Simulation summary

crystal; space group; case; functional; remark; result
alpha-Al₂O₃; R3̄c; Niᵢ, lowest-energy configuration for each charge state; r2SCAN; not checked against measurements; "relaxation volume in charge state +2 with the Fermi level at the valence band maximum 11.5 Å³; relaxation volume in charge state +2 with the Fermi level at the conduction band minimum 27.4 Å³"
dissociative electron attachment to gas-phase IrCl₂Br yielding Cl⁻ and IrClBr; -; -; PBE0-D3(BJ)//ωB97X-D3(BJ); not checked against measurements; thermodynamic threshold energy at 0 K -0.89 eV